tetragonal TaTiN2 (No. 141), migration of the aluminum interstitial, chemically ordered alloy
functional: r2SCAN
Bader charge of Al (at the transition state): 2.39 e
magnetic moment of Al (at the transition state): 0.0 μB
relaxation volume (at the transition state): 20.8 Å³
shortest Al-N distance (at the transition state): 1.77 Å
shortest Al-Ti distance (at the transition state): 2.20 Å

Al-for-Cu substitution in amorphous Cu50Ta50, averaged over sites
functional: PBEsol on r2SCAN geometries
remark: the same calculation in r2SCAN missed its lab check; a learned potential made the glass; only 2 sites gave a value; sites were chosen for an easy hop of the host's atom
activation energy of the vacancy hop relative to Cu's own (barrier difference less binding): -0.24 eV

c-Si, hydrogen at an interstitial site adjacent to carbon at an interstitial site, charge 0, spin 1/2, about C1 symmetry, nucleus: Si with 1 C at 1.91 Å and 3 Si at 2.32 to 2.44 Å, 2.77 Å from the atom with the most spin
functional: r2SCAN on HSE06 geometries
net spin on the atom (in its Voronoi cell): 0.018 electrons

isolated system of one neutral zirconium atom and one neutral silver atom, lowest state found, referenced to the free atoms
functional: scalar-relativistic LDA
remark: not checked against measurements
interaction energy (0.7 Å apart): 922.4 eV
interaction energy (0.8 Å apart): 545.6 eV
interaction energy (0.9 Å apart): 325.0 eV
interaction energy (1 Å apart): 198.6 eV
interaction energy (1.1 Å apart): 124.3 eV
interaction energy (1.2 Å apart): 78.92 eV

substrate-free film of 12 cation planes cut parallel to (100) from a halite-type ZnO crystal (Fm-3m), nothing adsorbed on either face
functional: PBEsol on r2SCAN+rVV10 geometries
remark: not checked against measurements
surface energy (mean of both faces): 0.7 J/m2
energy relative to the bulk wurtzite (P63mc) phase: 295.7 meV per cation
energy of the crystal that it was cut from relative to the bulk wurtzite (P63mc) phase: 226.5 meV per cation
magnitude of the difference between its faces' vacuum levels: 0.00 eV

CH3C(CH3)OH adsorbed on Ni(111)
functional: RPBE//rev-vdW-DF2
remark: the same calculation in rev-vdW-DF2 missed its lab check
formation energy (against CH4(g), H2O(g) and H2(g)): 3.65 eV

amorphous SiO2 film surface with an areal OH density of 4.1/nm², full inhibitor layer of hexamethyldisilazane (bound by SiMe3(NHSiMe3) + H* → SiC3H9* + SiC3H11N), lateral cell area 1.45 nm², 2.8 molecules per square nanometre
functional: r2SCAN+rVV10
remark: this method missed its lab check on layers' densities and losses; one patch of a glass that a learned potential made; the slab has a lower form
mean reaction energy per molecule: -0.71 eV
reaction energy of putting back the most weakly held molecule: -0.48 eV

amorphous Al2O3 film surface with an areal OH density of 7.2/nm², reaction O-H* + MoF6 → O-MoF5* + HF at a full inhibitor layer of ethanol (bound by EtOH + OH* → C2H5O* + H2O; 5.4 per nm²), 1.11 nm² surface unit cell, gas-phase pressure of 10 Pa
functional: transition-state theory on r2SCAN+rVV10
remark: not checked against measurements; from a constrained structure, not a true saddle; one patch of a glass that a learned potential made; the slab has a lower form; with estimated vibrations
log10 of the net rate per site in s⁻¹, ignoring competing reactions (250 °C): 0.4
log10 of the net rate per site in s⁻¹, ignoring competing reactions (400 °C): 0.1
log10 of the net rate per site in s⁻¹, ignoring competing reactions (550 °C): -0.1

near-interfacial V_O defect with one F atom added, a-SiO2 on a-InGaZnO4, model #2, depth in a-InGaZnO4 = 0.5 Å, relative to interface 2
functional: HSE06
remark: one site in one model; the defect moves or rebonds away from this site; a lower structure may be missing; not checked against measurements
binding energy (positive if bound) relative to a free F atom (Fermi level at the VBM of amorphous InGaZnO4): 2.20 eV
binding energy (positive if bound) relative to a free F atom (Fermi level at mid-gap of amorphous InGaZnO4): 3.52 eV
binding energy (positive if bound) relative to a free F atom (Fermi level at the CBM of amorphous InGaZnO4): 4.83 eV

NbAl3 (I4/mmm), F trapped at a vacancy of Nb, F next to 2 Al, including the vacancy's formation, F taken from HF with release of H2, removed Nb referred to the pure element
functional: PBEsol on rescaled r2SCAN geometries
remark: not checked against measurements
solution energy (without zero-point energy): 2.36 eV
solution energy (with zero-point energy from r2SCAN): 2.29 eV

gaseous BMe2(SMe), name: (methanethiolato)dimethylborane
functional: binary-encounter-Bethe (BEB) theory on Hartree-Fock orbitals with an ωB97M-V threshold
remark: not checked against measurements
peak total electron-impact ionization cross section: 14.2 Å²
electron energy at the peak of the ionization cross section: 70 eV

gaseous GaF3(PMe3), name: trifluoro(trimethylphosphine)gallium
functional: ωB97X-D3(BJ)
zero-point energy: 3.314 eV

single W adatom on one-layer WSe2, non-reacted adsorption configuration
functional: rev-vdW-DF2
remark: the same calculation in r2SCAN+rVV10 missed its lab check; rests on an intact structure that is metastable against reacting with the surface
binding energy against the free atom (positive if bound): 1.33 eV

Ru(0001) surface with a 1/4 ML p(2×2) oxygen adlayer in hcp hollow sites, surface Ru atom (bonded to H, O and 9 Ru; 1.1 Å below the adsorbate-free surface's top heavy atom) beside reacted GeH4 (split into GeH3 (on Ru) and H (on Ru)), surface coverage 0.99 nm⁻²
functional: r2SCAN ΔSCF on r2SCAN+rVV10 geometries
remark: its lab check passed, but had no case like this; other products may be lower
core-level Ru 3d5/2 binding energy (from the Fermi level, calibrated to one measured line): 280.05 eV
core-level Ru 3d5/2 binding-energy shift (relative to the substrate's own line): 0.06 eV
initial-state part of the Ru 3d5/2 shift (relative to the substrate's own line): 0.14 eV
final-state (screening) part of the Ru 3d5/2 shift (relative to the substrate's own line): -0.08 eV

gaseous HfCp2F2⁺, doublet, cation of: bis(cyclopentadienyl)difluorohafnium
functional: ωB97X-D3(BJ)
zero-point energy: 4.706 eV

amorphous Si46N32C26H28 (SiCN:H, [H] = 21 at.%), reaction Si-N + NH3 → Si-NH2 + H-N of one molecule with one Si-N bond, at one 1.84 Å bond picked for a low transition state, with the attacked Si bonded to 1 N and 3 C, and the leaving N to 3 Si at angles of 84° and 132° to the bond, before the molecule comes
functional: r2SCAN+rVV10
remark: the glass is a bond-switching model
Bader charge of the attacked Si: 2.76 e
Bader charge of the leaving N: -2.22 e

clean (100) surface of TiN, reaction [C2H6N]* + RuCp2 → C5H5* + [C2H6N]Ru(C5H5) (RuCp2 = bis(cyclopentadienyl)ruthenium) at a full inhibitor layer of bis(dimethylamino)dimethylsilane (bound by SiMe2(NMe2)2 → SiC4H12N* + C2H6N*; 1.1 per nm²), less one molecule per cell,, 1.78 nm² surface unit cell, gas-phase pressure of 10 Pa
functional: transition-state theory on optB88-vdW//r2SCAN+rVV10
remark: not checked against measurements; from a constrained structure, not a true saddle; with estimated vibrations
log10 of the rate constant of the reaction from the adsorbed state in s⁻¹ (250 °C): -26.9

alpha-GaN, boron atom occupying a gallium lattice site, charge +1, spin 1/2, about C3v symmetry, nucleus: Ga with 4 N at 1.95 Å, 4.35 Å from the atom with the most spin, mean of 6 alike
functional: r2SCAN on HSE06 geometries
remark: the isotropic part lacks core polarization; in a test radical the isotropic part was over 25% off the all-electron value
isotropic ⁶⁹Ga hyperfine coupling a: -8.07 MHz
axial ⁶⁹Ga hyperfine coupling b (A∥ = a + 2b): 0.88 MHz

amorphous InGaZnO_x (In/Ga/Zn molar ratio 2/2/1), Ga atom (bonded to 4 O at 1.80 to 1.98 Å), pristine, quenched model 3
functional: HSE06 on r2SCAN geometries
remark: such values missed their lab check; a learned potential made the glass
quadrupole coupling C_Q of ⁷¹Ga: 29.4 MHz

clean C54-TiSi2(001), surface Ti atom (bonded to H and 8 Si, and to C and Co of the adsorbate; level with the adsorbate-free surface's top heavy atom) beside intact adsorbed CoCp2, surface coverage 0.64 nm⁻²
functional: r2SCAN+rVV10
remark: the thin slab distorts; the surface is metastable, as it has a lower form; partly dissociated, with a bond stretched by over 18%
bond length Ti-H: 2.07 Å
shortest bond length Ti-Si: 2.55 Å
longest bond length Ti-Si: 2.94 Å
bond length Ti-C (to the adsorbate): 2.45 Å
bond length Ti-Co (to the adsorbate): 2.54 Å

wurtzite-structure GaN with 16.7% of its cation sites occupied by Sc, (0001)-oriented film at +2% epitaxial strain, biaxial, one Ga40Sc8N48 special quasirandom structure, uniform switching through the hexagonal layered (h-BN-type) phase
functional: r2SCAN+rVV10
spontaneous polarization (half the charge switched along c): 117.4 μC/cm²
mean travel of the anions relative to the cations: 1.153 Å
effective charge of an anion over its travel: -3.07 e

gas-phase reaction Hf(NHMe)(OMe)3 → HfH(OMe)3 + HN=CH2
functional: r2SCAN-D4//PBE0-D3(BJ)
remark: not checked against measurements
reaction enthalpy at 298 K: 202.7 kJ/mol

gaseous PtOF2, name: difluorooxoplatinum
functional: ωB97X-D3(BJ)
harmonic wavenumber (mode 1 of 6 in ascending order): 129 cm-1
harmonic wavenumber (mode 2 of 6 in ascending order): 177 cm-1
harmonic wavenumber (mode 3 of 6 in ascending order): 213 cm-1
harmonic wavenumber (mode 4 of 6 in ascending order): 628 cm-1
harmonic wavenumber (mode 5 of 6 in ascending order): 645 cm-1
harmonic wavenumber (mode 6 of 6 in ascending order): 917 cm-1

polar orthorhombic (Pca21) HfO2 with Be on 3.12% of the cation sites and compensating vacancies on 1.56% of the O sites, (001) film at +2% biaxial strain, one quasi-random Hf31BeO63 cell
functional: r2SCAN+rVV10
remark: not checked against measurements
mean static permittivity (at fixed strain): 23.2
static permittivity normal to the film (at fixed strain): 23.7
mean optical permittivity: 4.64
static permittivity along the long axis a (at fixed strain): 19.7
static permittivity along b (at fixed strain): 26.1
static permittivity along the polar axis c (at fixed strain): 23.7

zinc-blende GaP, zinc atom occupying a gallium lattice site, charge state -1, free-carrier scattering neglected, defect concentration 1 × 10²⁰ cm⁻³
functional: r2SCAN + T-matrix and Boltzmann transport
remark: this method missed its lab check on dopants that give free carriers; the defect's scattering is probably a little low
lattice thermal conductivity at 300 K (free paths limited by boundaries to 20 nm): 7.70 W/(m K)
lattice thermal conductivity at 300 K (free paths limited by boundaries to 100 nm): 20.6 W/(m K)
lattice thermal conductivity at 300 K (free paths limited by boundaries to 1000 nm): 52.4 W/(m K)

O-site vacancy in the amorphous phase of Ga2O3, realization no. 7 of the 180-atom cell, electron chemical potential at the CBM, atomic reference ½O2
functional: HISS
remark: a learned potential made the glass; not checked against measurements; corrected for the glass's own relaxation
formation energy at the most stable site (charge 0): 2.95 eV

amorphous In-Ga-Zn oxide (In:Ga:Zn = 1:3:2), Ga atom (with a share of the trapped electrons; neighbours O at 1.82, 1.86 and 1.90 Å; nearest metal In at 2.60 Å; 3.54 Å from the defect) at an O vacancy holding one H (charge -1; as H on metal; the missing O was bonded to 1 In, 1 Ga and 1 Zn; nearest metals Zn at 1.8 Å, In at 2.3 Å, Ga at 2.8 Å, Zn at 3.2 Å and Ga at 3.5 Å)
functional: r2SCAN
remark: such values missed their lab check; a learned potential made the glass; metals trap two of the electrons, and in HSE06 such forms are almost never as stable as charge +1; includes a lasting rearrangement of the glass; the sign means little, as η is near 1
quadrupole coupling C_Q of ⁷¹Ga: 12.8 MHz
field-gradient asymmetry η: 0.97

ZnO (P63mc) at a doping level of 2.6×10²¹ cm⁻³ (6.25% substitution of Zn by Al), regularly spaced neutral dopants, constrained to the pristine r2SCAN cell, no SO coupling
functional: TASK on r2SCAN geometries
remark: not checked against measurements
band velocity relative to the undoped band's (corrected for the array's band folding, at the Fermi surface): 0.99
spectral weight kept by the unfolded band (at the Fermi surface): 96 %
share of the band on Al (at the Fermi surface): 1.4 %
share of the band on the replaced atom before doping (at the Fermi surface): 2.7 %

(10-10)-oriented 180° domain wall in Al0.667Ca0.167Si0.167N with the wurtzite structure, IDB* zigzag wall, one random alloy configuration, 216-site supercell
functional: r2SCAN+rVV10
remark: not checked against measurements; a lower form on the path isn't counted
wall energy: 158 mJ/m²
mean barrier for the wall to move one step, held flat: 509 mJ/m²

amorphous In-Ga-Zn oxide (In:Ga:Zn = 1:1:2), O atom (bonded to 2 In and 2 Zn at 1.91 to 2.30 Å), defect-free, quenched sample 6
functional: r2SCAN
remark: such values missed their lab check; a learned potential made the glass
quadrupole coupling C_Q of ¹⁷O: -1.97 MHz
field-gradient asymmetry η: 0.69

monoclinic ZnGaInO4 (No. 10), oxygen self-interstitial adjacent to a silicon atom occupying a gallium lattice site, Ga and Zn in ordered rows, defect charge -1, O site: O–Ga 1.89–1.90 Å (×2), O–Zn 1.99–2.34 Å (×2)
functional: r2SCAN
remark: such values missed their lab check, which had only other elements
initial-state Ga 2p binding-energy shift from the perfect crystal (one atom 2.4 Å from the defect's centre): -0.37 eV
initial-state Zn 2p binding-energy shift from the perfect crystal (one atom 2.5 Å from the defect's centre): -0.56 eV
initial-state Zn 2p binding-energy shift from the perfect crystal (one atom 2.6 Å from the defect's centre): -0.35 eV
initial-state Zn 2p binding-energy shift from the perfect crystal (one atom 3.2 Å from the defect's centre): -0.29 eV
initial-state Zn 2p binding-energy shift from the perfect crystal (one atom 3.5 Å from the defect's centre): -0.33 eV

interstitial hydrogen near the Si3N4/Si(001) heterointerface, Δz = 0.5 Å into Si from interface 1, 1 N bonded in the +1 state, 1 Si in the -1 state
functional: r2SCAN
remark: one site in one model; shallow levels aren't counted; its depth differs with its charge
stable charge with the Fermi level at the VBM of Si: 1 e
stable charge with the Fermi level at the CBM of Si: -1 e